DFT results

Q: What does transition-state theory on ωB97M-V//r2SCAN+rVV10 give for the reaction Ru(dmbd)(CO)3 → Ru(dmbd)(CO)2* + CO (Ru(dmbd)(CO)3 = tricarbonyl(2,3-dimethylbutadiene)ruthenium) on H–Si(110) (every top-layer Si singly H-terminated) (surface cell area 1.25 nm², p = 10 Pa) (remark: not checked against measurements)?
A: The log10 of the desorption rate constant of the gaseous product in s⁻¹ at 250 °C is 12.9.

Q: What does transition-state theory on optB88-vdW//r2SCAN+rVV10 give for triisobutylaluminium adsorbed on a full inhibitor layer of aniline (bound by aniline → C6H6N* + ½ H2; 2.7 per nm²) on clean (110) facet of W (1.48 nm² supercell) (remark: not checked against measurements; with estimated vibrations)?
A: The activation energy of non-dissociative desorption at 250 °C (Arrhenius) is 1.63 eV, the log10 of the rate coefficient for molecular desorption in s⁻¹ at 150 °C is 1.2, the log10 of the rate coefficient for molecular desorption in s⁻¹ at 250 °C is 5.0 and the log10 of the rate coefficient for molecular desorption in s⁻¹ at 350 °C is 7.5.

Q: What does ωB97M-V//r2SCAN+rVV10 give for the reaction O-H* + HfCp(NMe2)3 → O-Hf(C5H5)(NMe2)2* + HNMe2 (HfCp(NMe2)3 = (cyclopentadienyl)tris(dimethylamido)hafnium) at a full inhibitor layer of acetic acid (bound by AcOH + OH* → C2H3O2* + H2O; 6.7 per nm²), less one molecule per cell, on a-HfO₂ with an OH site density of 6.7 sites/nm² (1.19 nm² supercell) (remark: not checked against measurements; a surface atom is drawn up, over an unknown barrier; from a constrained structure, not a true saddle; one patch of a glass that a learned potential made; the inhibitors move aside, over an unknown barrier; the top may be a constrained point on the way into the layer)?
A: The apparent activation energy relative to the separated reactants is 1.21 eV and the change in transition-state energy on inhibition, inhibited minus uninhibited, most favourable site on each surface is 3.02 eV.

Task: estimate the rev-vdW-DF2//r2SCAN+rVV10 result for the reaction AlHMe2 → C2H6Al* + H* (by C-H scission, on the surface's metal atoms; AlHMe2 = hydridodimethylaluminium) at a full inhibitor layer of butanethiol (bound by BuSH → C4H9S* + ½ H2; 5.6 per nm²), less one molecule per cell, on pristine TiN(100) (1.78 nm² supercell) (remark: not checked against measurements; other bonds change too; the inhibitors move aside, over an unknown barrier; the reference layer relaxed to a lower form).
Answer: reaction energy before product desorption, relative to the separated reactants 0.24 eV

Q: What does transition-state theory on optB88-vdW//r2SCAN+rVV10 give for the reaction MoCl5 → MoCl4* + Cl* at a full inhibitor layer of FC6H4NH2 (bound by FC6H4NH2 → C6H5NF* + ½ H2; 2.6 per nm²) on clean (110) facet of Mo (surface cell area 1.54 nm², p = 10 Pa) (remark: not checked against measurements; from a constrained structure, not a true saddle; the inhibitors move aside, over an unknown barrier; with estimated vibrations)?
A: The log10 of the reactive sticking probability at 400 °C is -0.1.

Task: estimate the transition-state theory on r2SCAN+rVV10 result for the reaction O-H* + GaCl3 → O-GaCl2* + HCl at a full inhibitor layer of (dimethylamino)trimethylsilane (bound by SiMe3(NMe2) + H* → SiC3H9* + C2H7N; 2.8 per nm²), less one molecule per cell, on amorphous SiO2 with 4.1 OH per nm² (1.45 nm² cell, gas at 10 Pa) (remark: not checked against measurements; one patch of a glass that a learned potential made; the slab has a lower form; with estimated vibrations).
Answer: log10 of the desorption rate constant of the gaseous product in s⁻¹ at 250 °C 11.9 and log10 of the reactive sticking probability at 250 °C -1.7

Q: What does r2SCAN+rVV10 give for an inhibitor layer of (dimethylamino)trimethylsilane (bound by SiMe3(NMe2) → SiC5H14N* + ½ H2) on clean (101̄0) facet of Ru (0.92 nm² supercell) (remark: this method missed its lab check on layers' densities and losses)?
A: The ΔE_rxn per added molecule, 0 → 1.1 nm⁻² is -1.75 eV.

Q: What does rev-vdW-DF2//r2SCAN+rVV10 give for the reaction Ru(chd)(CO)3 → Ru(CO)3* + chd* (Ru(chd)(CO)3 = tricarbonyl(1,3-cyclohexadiene)ruthenium) at a full inhibitor layer of acetylacetone (enol) (bound by Hacac → C5H7O2* + ½ H2; 2.7 per nm²) on bare Cu(111) (1.48 nm² cell) (remark: not checked against measurements; from a constrained structure, not a true saddle; the inhibitors move aside, over an unknown barrier)?
A: The apparent activation energy relative to the separated reactants is 0.67 eV, the activation barrier relative to the adsorbed state is 0.83 eV and the change in transition-state energy on inhibition, inhibited minus uninhibited, most favourable site on each surface is 1.19 eV.

Task: estimate the transition-state theory on rev-vdW-DF2//r2SCAN+rVV10 result for H2O adsorbed on a full inhibitor layer of 3-hexyne (bound by hexyne + H* → C6H11*; 2.7 per nm²) on a-MoO₃ with 4.1 OH/nm² (Mo native oxide model) (1.46 nm² supercell) (remark: r2SCAN+rVV10 missed its lab check on layers' densities and losses; one patch of a glass that a learned potential made).
Answer: activation energy of non-dissociative desorption at 250 °C (Arrhenius) 0.70 eV, log10 of the rate coefficient for molecular desorption in s⁻¹ at 150 °C 8.2, log10 of the rate coefficient for molecular desorption in s⁻¹ at 250 °C 9.8, log10 of the rate coefficient for molecular desorption in s⁻¹ at 350 °C 10.9 and log10 of the rate coefficient for molecular desorption in s⁻¹ at 450 °C 11.6

Task: estimate the optB88-vdW//r2SCAN+rVV10 result for the reaction Ru(tmm)(CO)3 → RuC7H6O3* (in which the surface's O-H bond parts; Ru(tmm)(CO)3 = tricarbonyl(trimethylenemethane)ruthenium) at a full inhibitor layer of aniline (bound by aniline + OH* → C6H6N* + H2O; 3.3 per nm²) on hydroxylated hexagonal La₂O₃(0001) (10.0 OH/nm²) (1.20 nm² supercell) (remark: not checked against measurements; the inhibitors move aside, over an unknown barrier; the slab has a lower form; the surface has many forms, and lower ones may exist).
Answer: apparent activation energy relative to the separated reactants 0.95 eV, activation barrier relative to the adsorbed state 1.87 eV and change in transition-state energy on inhibition, inhibited minus uninhibited, most favourable site on each surface 1.17 eV

Q: What does transition-state theory on optB88-vdW//r2SCAN+rVV10 give for the reaction [C4H9O3P]H* + MoCl5 → [C4H9O3P]MoCl4* + HCl at a full inhibitor layer of butylphosphonic acid (bound by BuPO3H2 → PC4H10O3* + H*; 2.8 per nm²) on wurtzite CoO(0001) with 5.7 bridging OH per nm² (a model of native cobalt oxide) (surface cell area 1.40 nm², p = 10 Pa) (remark: not checked against measurements; a chelated product may be lower; an unconfirmed saddle; its electronic state is in doubt; the separated products may be too high; this method nearly closes the oxide's gap; with estimated vibrations)?
A: The log10 of the net rate per site in s⁻¹ at 250 °C, for this reaction in the absence of competing ones is 4.1, the log10 of the net rate per site in s⁻¹ at 400 °C, for this reaction in the absence of competing ones is 4.1 and the log10 of the net rate per site in s⁻¹ at 550 °C, for this reaction in the absence of competing ones is 4.0.